Computed values

| crystal | system | method | remark | total electron ionization cross section at 50 eV [Å²] | total electron ionization cross section at 70 eV [Å²] | total electron ionization cross section at 100 eV [Å²] | total electron ionization cross section at 200 eV [Å²] | total electron ionization cross section at 500 eV [Å²] | total electron ionization cross section at 1000 eV [Å²] |
|---|---|---|---|---|---|---|---|---|---|
| gaseous Zr(OMe)3 | name: trimethoxozirconium | binary-encounter-Bethe (BEB) theory on G0W0 levels//ωB97X-D3(BJ) | not checked against measurements | 19.0 | 20.3 | 19.9 | 16.2 | 9.66 | 5.90 |
| gaseous Mo(CO)4(PH3) | name: tetracarbonyl(phosphine)molybdenum | binary-encounter-Bethe (BEB) theory on G0W0 levels//ωB97X-D3(BJ) | not checked against measurements | 22.0 | 23.6 | 23.3 | 19.0 | 11.4 | 6.98 |
| gaseous NbO(OMe) | name: methoxooxoniobium | binary-encounter-Bethe (BEB) theory on G0W0 levels//ωB97X-D3(BJ) | not checked against measurements | 11.5 | 12.2 | 12.0 | 9.73 | 5.85 | 3.58 |
| gaseous Mg(OAc) | name: (acetato)magnesium | binary-encounter-Bethe (BEB) theory on G0W0 levels//ωB97X-D3(BJ) | not checked against measurements | 10.1 | 10.6 | 10.4 | 8.36 | 4.99 | 3.05 |
| gaseous Fe(acac)2 | name: bis(acetylacetonato)iron | binary-encounter-Bethe (BEB) theory on G0W0 levels//ωB97X-D3(BJ) | not checked against measurements | 32.4 | 35.1 | 35.1 | 29.1 | 17.8 | 11.0 |
| gaseous W(CO)5(CNMe) | name: pentacarbonyl(methyl isocyanide)tungsten | binary-encounter-Bethe (BEB) theory on G0W0 levels//ωB97X-D3(BJ) | not checked against measurements | 26.4 | 28.5 | 28.3 | 23.4 | 14.2 | 8.71 |
| gaseous Ru(chd)(CO) | name: carbonyl(1,3-cyclohexadiene)ruthenium | binary-encounter-Bethe (BEB) theory on G0W0 levels//ωB97X-D3(BJ) | not checked against measurements | 25.3 | 26.5 | 25.8 | 20.5 | 12.1 | 7.36 |
| gaseous NbO(NH2) | name: amidooxoniobium | binary-encounter-Bethe (BEB) theory on G0W0 levels//ωB97X-D3(BJ) | not checked against measurements | 9.92 | 10.4 | 10.1 | 8.11 | 4.83 | 2.95 |
| gaseous InMe(NEt2) | name: (diethylamido)(methyl)indium | binary-encounter-Bethe (BEB) theory on G0W0 levels//ωB97X-D3(BJ) | not checked against measurements | 22.0 | 23.0 | 22.3 | 17.7 | 10.5 | 6.37 |
| gaseous MoCp2(OH)2 | name: bis(cyclopentadienyl)dihydroxomolybdenum | binary-encounter-Bethe (BEB) theory on G0W0 levels//ωB97X-D3(BJ) | not checked against measurements | 33.6 | 35.4 | 34.5 | 27.5 | 16.2 | 9.83 |
| gaseous Ni(C2Me2)(CO)2 | name: (2-butyne)dicarbonylnickel | binary-encounter-Bethe (BEB) theory on G0W0 levels//ωB97X-D3(BJ) | not checked against measurements | 17.9 | 19.8 | 20.1 | 17.4 | 11.1 | 6.98 |
| gaseous Ta(SH)2 | name: bis(sulfanyl)tantalum | binary-encounter-Bethe (BEB) theory on G0W0 levels//ωB97X-D3(BJ) | not checked against measurements; a ground state's spin is unsure | 14.9 | 14.8 | 13.7 | 10.2 | 5.69 | 3.38 |
| gaseous Mo(NH3) | name: amminemolybdenum | binary-encounter-Bethe (BEB) theory on G0W0 levels//ωB97X-D3(BJ) | not checked against measurements; a ground state's spin is unsure | 11.9 | 11.9 | 11.1 | 8.50 | 4.88 | 2.93 |
| gaseous TiO | name: titanium monoxide | binary-encounter-Bethe (BEB) theory on G0W0 levels//ωB97X-D3(BJ) | not checked against measurements | 6.14 | 6.35 | 6.20 | 5.06 | 3.09 | 1.90 |
| gaseous AlMe(OH) | name: hydroxo(methyl)aluminium | binary-encounter-Bethe (BEB) theory on G0W0 levels//ωB97X-D3(BJ) | not checked against measurements | 8.34 | 8.64 | 8.28 | 6.45 | 3.74 | 2.26 |
| gaseous Fe(chd)(CO)3 | name: tricarbonyl(1,3-cyclohexadiene)iron | binary-encounter-Bethe (BEB) theory on Hartree-Fock orbitals with an ωB97M-V threshold | not checked against measurements; its ionization threshold is unsure | 20.4 | 22.7 | 23.2 | 19.7 | 12.2 | 7.61 |
| gaseous RuCp(dmpd) | name: (cyclopentadienyl)(2,4-dimethylpentadienyl)ruthenium | binary-encounter-Bethe (BEB) theory on G0W0 levels//ωB97X-D3(BJ) | not checked against measurements | 37.8 | 39.4 | 37.9 | 29.8 | 17.3 | 10.5 |
| gaseous TiCl(OMe) | name: chloro(methoxo)titanium | binary-encounter-Bethe (BEB) theory on G0W0 levels//ωB97X-D3(BJ) | not checked against measurements | 11.8 | 12.5 | 12.2 | 9.85 | 5.86 | 3.57 |
| gaseous Mg(NEtMe)(OH) | name: (ethylmethylamido)(hydroxo)magnesium | binary-encounter-Bethe (BEB) theory on G0W0 levels//ωB97X-D3(BJ) | not checked against measurements | 15.8 | 16.6 | 16.1 | 12.7 | 7.44 | 4.50 |
| gaseous Ir(C5Me5) | name: (pentamethylcyclopentadienyl)iridium | binary-encounter-Bethe (BEB) theory on G0W0 levels//ωB97X-D3(BJ) | not checked against measurements; a ground state's spin is unsure | 35.7 | 36.8 | 35.3 | 27.5 | 15.9 | 9.59 |
| gaseous Mo(N2) | name: (dinitrogen)molybdenum | binary-encounter-Bethe (BEB) theory on G0W0 levels//ωB97X-D3(BJ) | not checked against measurements | 9.81 | 10.0 | 9.61 | 7.60 | 4.49 | 2.73 |